When TaMoC<sub>2</sub> [#123] is calculated with LAK (remark: doubtful), the ΔE<sub>mix</sub> vs. Fm-3m TaC and Fm-3m MoC is -4.107 meV atom⁻¹. We ran r²SCAN on Ta<sub>3</sub>MoC<sub>4</sub> [#221] (remark: doubtful) and found that its ΔE<sub>mix</sub> vs. Fm-3m TaC and Fm-3m MoC is -5.563 meV atom⁻¹.